Co2CuAu3In6 (P2/m) by DFT-LDA (remark: doubtful) → net spin moment 0.00 Bohr magnetons per atom
Hf6C5 (C2/m, no. 12), (110)-oriented surface, 14.0 Å film by r2SCAN meta-GGA → vacuum work function 2.89 eV
InNaF4 (R-3m, no. 166) by DFT-LDA (remark: doubtful) → reciprocal of the direction-averaged inverse hole effective mass 4.866 m_0
ZrTiCN (R3m, no. 160) by r2SCAN meta-GGA → average DOS within approximately ±0.4 eV of the Fermi level 0.289 states/eV per atom